Computed values

r2SCAN-D4//PBE0-D3(BJ) predicts that the gas-phase reaction BCl2(NHtBu) → BCl2(NH2) + Me2C=CH2 (remark: not checked against measurements) has a reaction enthalpy at 298 K of 61.0 kJ/mol.

ωB97M(2)//PBE0-D3(BJ) predicts that the gas-phase reaction Zr(vinyl)Cl3 → ZrHCl3 + C2H2 (remark: not checked against measurements) has a reaction enthalpy at 298 K of 195.0 kJ/mol.

ωB97M(2)//PBE0-D3(BJ) gives the gas-phase reaction AlBr3 + HF → AlFBr2 + HBr a reaction enthalpy at 298 K of -21.5 kJ/mol.

ωB97M-V//PBE0-D3(BJ) gives the gas-phase reaction V(OiPr)4 → VH(OiPr)3 + Me2CO (remark: not checked against measurements) a reaction enthalpy at 298 K of 179.4 kJ/mol, a Gibbs energy of reaction at 298 K and 1 bar of 119 kJ/mol, a Gibbs energy of reaction at 500 K and 1 bar of 76 kJ/mol and a Gibbs energy of reaction at 700 K and 1 bar of 34 kJ/mol.